RPBE//rev-vdW-DF2 run on adsorbed CH3CH2O on Ru(0001) bearing 1.3 preadsorbed 2,3-dimethylbutadiene (dmbd) molecules per nm², 1.59 nm² cell, dmbd: 2,3-dimethylbutadiene (remark: the same calculation in rev-vdW-DF2 missed its lab check on clean surfaces; the clean surface's cell may differ in width) finished: adsorption energy relative to that on the clean surface (positive = destabilized) = 0.20 eV